Formula, Symmetry, System, Functional, Remark, Result
V₂MoIr, "Fm-3m, No. 225", -, r2SCAN+SOC, -, D(E) averaged from about 0.4 eV below to about 0.4 eV above E_F 1.100 states/eV per atom
Ti₃Ir, "Fm-3m, No. 225", "neutral boron interstitial, supercell of 32 atoms", GGA-PBEsol, -, D(E) averaged from about 0.4 eV below to about 0.4 eV above E_F 1.295 states/eV per atom
YWO₄, "C2/c, No. 15", "neutral oxygen vacancy defect (3-fold site), supercell of 24 atoms", HSE06 hybrid DFT, "doubtful: the average over energy may be far from the value at the Fermi level itself, and can even change the other way", D(E) averaged from about 0.4 eV below to about 0.4 eV above E_F 0.103 states/eV per atom
NaBi₂, "Fd-3m, No. 227", -, AM05, doubtful, D(E) averaged from about 0.4 eV below to about 0.4 eV above E_F 0.549 states/eV per atom
ScRh₃B₄, "P6₃/m, No. 176", "yttrium on the scandium site, on 1 of 4 sublattice sites", HSE06 hybrid DFT, -, D(E) averaged from about 0.4 eV below to about 0.4 eV above E_F 0.130 states/eV per atom
CaYSe₂, "P4/mmm, No. 123", "lead on the calcium site, on 1 of 8 sublattice sites", HSE06 hybrid DFT, -, D(E) averaged from about 0.4 eV below to about 0.4 eV above E_F 0.266 states/eV per atom
HfPd₅Zn, "P4/mmm, No. 123", -, vdW-DF2, -, D(E) averaged from about 0.4 eV below to about 0.4 eV above E_F 0.431 states/eV per atom
BaMgZn₂Al₂, "P-3m1, No. 164", "gallium on the zinc site, on 1 of 8 sublattice sites", r2SCAN+SOC, -, D(E) averaged from about 0.4 eV below to about 0.4 eV above E_F 0.436 states/eV per atom
B20 PdAl, -, -, v2-sregTM, -, D(E) averaged from about 0.4 eV below to about 0.4 eV above E_F 0.271 states/eV per atom
Hf₃Ti₄N₇, "R-3m, No. 166", "carbon on the nitrogen site (site 1 of 4), dopant: C, 14.3%", r2SCAN+SOC, -, D(E) averaged from about 0.4 eV below to about 0.4 eV above E_F 0.341 states/eV per atom
TaNb₄VC₃, "P3m1, No. 156", "neutral tantalum interstitial, supercell of 36 atoms", HSE06 hybrid DFT, -, D(E) averaged from about 0.4 eV below to about 0.4 eV above E_F 0.338 states/eV per atom
VNi₂Al₃, "P4/mmm, No. 123", "neutral aluminum vacancy defect (13-fold site), supercell of 24 atoms", DFT-LDA, -, D(E) averaged from about 0.4 eV below to about 0.4 eV above E_F 0.624 states/eV per atom
Ba₄CaAl₅Sn, "P-6m2, No. 187", "neutral aluminum vacancy defect (3-fold site), supercell of 33 atoms", DFT-LDA, "doubtful: the average over energy may be far from the value at the Fermi level itself, and can even change the other way", D(E) averaged from about 0.4 eV below to about 0.4 eV above E_F 0.443 states/eV per atom
Co₃Cu, "P3m1, No. 156", "zinc on the copper site (site 3 of 3), dopant: Zn, 11.1%", BEEF-vdW, -, D(E) averaged from about 0.4 eV below to about 0.4 eV above E_F 0.869 states/eV per atom; DOS spin polarization near E_F -62.71 %; net spin magnetisation per cell 43.19 μ_B; highest spin magnetic moment among all atomic sites 1.648 μ_B
PtNiCu₂Al₆, "P3m1, No. 156", "indium on the aluminum site (site 6 of 6), on 1 of 24 sublattice sites", HSE06 hybrid DFT, -, D(E) averaged from about 0.4 eV below to about 0.4 eV above E_F 0.153 states/eV per atom
ordered Hf₀.₃₇₅Zr₀.₆₂₅N, "P-1, No. 2", -, r2SCAN meta-GGA, -, D(E) averaged from about 0.4 eV below to about 0.4 eV above E_F 0.300 states/eV per atom